Calculations on a loss peak (mostly the symmetric C-H stretch of CH3 bonded to Si) in the infrared difference spectrum (after less before, reacting groups only, field normal to the surface, 20 cm-1 line width) of the step O-SiMe3* + ZrCl4 → O-ZrCl3* + SiMe3Cl (earlier: SiMe3(NMe2) binds at O-H and loses NMe2 as HNMe2) on α-cristobalite SiO$_2$(101) with a single-silanol density of 4.9 nm⁻² (1.6 nm² cell) with r2SCAN+rVV10 (remark: not checked against measurements; the product may have lower forms) yield an infrared intensity lost (per cell, as that of one line of the same height) of 2.1 km/mol.